Computed values

Sn2Ge3SiN8 (#44), neutral vacant N site (VN) (next to 2 Ge and 2 Sn), vs. pure elements, 28 atoms/cell by MACE-MPA-0 (machine-learned potential) → defect formation energy 1.50 eV
HfSi2C3 (Imm2), (100) surface, 9.6 Å film by LDA → calculated direct band gap 1.060 eV
hexagonal GaYO3 (#185), Se replacing O (SeO) (site 3 of 4), 1 in every 18 substituted by r2SCAN → calculated largest spacing between adjacent energy levels near the Fermi level 2.771 eV, calculated gap between the highest occupied and lowest unoccupied levels 2.771 eV
Ba2In3Bi2 (C2/m), (100) surface, 17.3 Å film by HSE12s (remark: doubtful: it includes the strain energy of another functional's geometry) → surface energy 0.36 J/m²
Hf3ZrC2 (R-3m), V substituting for Hf, 1 in 12 by HSE06 (remark: doubtful: it includes the strain energy of another functional's geometry) → substitution energy E_sub 0.97 eV
(100)-oriented Cu8Pd surface (#139), thickness t = 15.3 Å by SevenNet-0 (machine-learned potential) → surface energy 1.54 J/m²
Cd2Ge2AsP3 (#5) by LDA → hole effective mass mh* harmonically averaged over directions 0.103 m₀, ΔE_mix vs. I-42d CdGeP2 and I-42d CdGeAs2 2.826 meV per atom
Mn2TaGe (#123) by SevenNet-0 (machine-learned potential) (remark: doubtful: it relaxed to a cell whose proportions differ from the given one's by over 8%) → bulk modulus B 197 GPa
AlIn4CuSe8 (#111), S replacing Se (SSe) (next to 1 Cu and 2 In), 1 in every 16 substituted by HSE06 (remark: doubtful: it includes the strain energy of another functional's geometry) → substitution energy E_sub -0.02 eV
Cu3Pt12W (#123) by AM05 → mean density of states in a window of roughly ±0.4 eV centred on EF 0.849 states/eV per atom
(110)-oriented CuIrO4 surface (#109), thickness t = 4.4 Å by MACE-MPA-0 (machine-learned potential) → surface energy 0.57 J/m²
Rh8LaMg3 (#8), neutral Mg-on-Rh antisite (MgRh) (site 2 of 4), 36 atoms per supercell by HISS → mean density of states in a window of roughly ±0.4 eV centred on EF 0.462 states/eV per atom